First-principles data

In2SbBi in P-4m2, #115, Tl_In, 1 in 16 by DFT (PBEsol) -> computed energy gap between occupied and unoccupied states 0.000 eV
GaBP2(11-20) surface in P3m1, #156, 3.5 Å film by DFT (r2SCAN) -> computed E_g 1.66 eV
Ag2ZnSiO4 in Pc, #7, Cr_Si, 1 in 4 by DFT (PBEsol) -> substitutional energy 3.36 eV
SrMg2PtGa in I4mm, (100) surface, 4.4 Å film by hybrid DFT (HSE06) -> work function 2.77 eV
tantalum niobium tungsten carbide Ta3Nb3W2C4 in P3m1, #156, neutral V_C (next to 6 Ta), 48-atom cell, from the pure elements by hybrid DFT (HSE06) (remark: doubtful: it includes the strain energy of another functional's geometry) -> E_form 3.33 eV
Fe3Ni in Pm-3n, Pt substituting for Ni, 25% Pt by DFT (PBEsol) -> D(E) averaged from about 0.4 eV below to about 0.4 eV above E_F 1.017 states/eV per atom, spin polarization around the Fermi energy -40.06 %, net spin magnetization integrated over the cell 33.04 μ_B, highest spin magnetic moment among all atomic sites 2.530 μ_B
Mn2Ni3Si in P63/mmc by hybrid DFT (HSE06) -> D(E) averaged from about 0.4 eV below to about 0.4 eV above E_F 0.321 states/eV per atom, spin polarization around the Fermi energy 4.16 %, highest spin magnetic moment among all atomic sites 4.234 μ_B
cesium iron fluoride Cs2FeF6 in P-3m1, #164, (11-20) surface plane, 9.1 Å film by hybrid DFT (HSE06) -> computed E_g 1.91 eV
aluminum gallium sulfide Al2GaS3 in C2/m, #12 by DFT (r2SCAN) -> m_h* (harmonic average over directions) 1.783 m0
Cs2PtCl4 in P4/mmm, Ga substituting for Pt, 1 in 4 by DFT (PBEsol) -> substitutional energy -0.34 eV
Mg4ZnIn5 in P4/mmm, (101) surface, 9.4 Å film by hybrid DFT (HSE06) -> work function 3.87 eV
potassium sodium thallium iodide K2NaTlI4 in P2/m, #10, Te_I (next to 3 K, 2 Na and 1 Tl), 1 in 16 by hybrid DFT (HSE06) -> computed largest energy gap near the Fermi level 2.596 eV, computed energy gap between occupied and unoccupied states 1.194 eV, net spin magnetization integrated over the cell 1 μ_B, highest spin magnetic moment among all atomic sites 0.455 μ_B
intermetallic Ni3AgAl2 in P4/mmm, #123 by TM -> D(E) averaged from about 0.4 eV below to about 0.4 eV above E_F 0.479 states/eV per atom
intermetallic Ba6IrPt(10-10) surface in R-3, #148, 11.0 Å film by DFT (PBEsol) -> computed E_g 0.00 eV
TaRhP in Pnma by hybrid DFT (HSE06) -> D(E) averaged from about 0.4 eV below to about 0.4 eV above E_F 0.424 states/eV per atom
Sn2GeS2Se4, two-dimensional structure by r2SCAN+D3(BJ) -> m_h* (harmonic average over directions) 0.409 m0
KAuSeS in I4/m, #87 by MACE-MPA-0 (machine-learned potential) -> E_f -0.59 eV per atom
Y2HfZrN4 in P2/m, neutral Y-on-Hf antisite, 32-atom cell, from the pure elements by SevenNet-l3i5 (machine-learned potential) -> E_form 0.34 eV
BaMgAsF, slab model of the (100) surface, about 11 Å thick (on the ordered crystal's own axes), with P for the outermost As by hybrid DFT (HSE06) -> ionisation energy 4.03 eV
platinum boride Pt3B2 in R-3c, #167 by r2SCAN+SOC -> computed E_g 0.00 eV
L12 Pd3Sn in Pm-3m, #221, Zn_Sn, 1 in 8 by MACE-MPA-0 (machine-learned potential) -> substitutional energy 0.78 eV
magnesium hafnium tantalum nitride Mg3Hf2TaN6 in C2/m, #12, (100) surface plane, 13.3 Å film by r2SCAN+SOC -> work function 2.14 eV
Ti3Se in Cmcm, (010) surface, 4.7 Å film by DFT (r2SCAN) -> D(E) averaged from about 0.2 eV below to about 0.2 eV above E_F 0.922 states/eV per atom
Ta2GaC MAX phase in P6_3/mmc, #194, Lu_Ta, 1 in 16 by DFT (r2SCAN) -> substitutional energy -0.26 eV
intermetallic CaYRh2(110) surface in P4/mmm, #123, 9.5 Å film by DFT (r2SCAN) -> D(E) averaged from about 0.2 eV below to about 0.2 eV above E_F 0.642 states/eV per atom
intermetallic Ti3Ir2In3(10-10) surface in P-62m, #189, 12.6 Å film by hybrid DFT (HSE06) -> D(E) averaged from about 0.2 eV below to about 0.2 eV above E_F 0.403 states/eV per atom
Ta10Ge5Si in I422 by DFT (PBEsol) -> elastic stiffness c33 345.2 GPa, elastic stiffness c44 123.6 GPa, Poisson's ratio ν_H in the Hill approximation 0.261
Rh2O3(II)-type diindium trioxide(010) surface, 11.1 Å film by DFT (r2SCAN) -> ionisation energy 6.59 eV [experiment: In2O3 (Ia-3): ionisation energy = 8.15 eV]
B2NP(110) surface in Pmc2_1, #26, 10.0 Å film by hybrid DFT (HSE06) -> computed E_g 1.82 eV
intermetallic Nb4TaIr11 in Ama2, #40, far pair by r2SCAN+SOC -> D(E) averaged from about 0.4 eV below to about 0.4 eV above E_F 0.478 states/eV per atom
KCO2H(100) surface in Cmcm, #63, 5.8 Å film by HLE17 -> computed lowest direct bandgap 5.590 eV
intermetallic Ru3RhAl4(100) surface in I4/mmm, #139, 6.3 Å film by HISS -> computed E_g 0.00 eV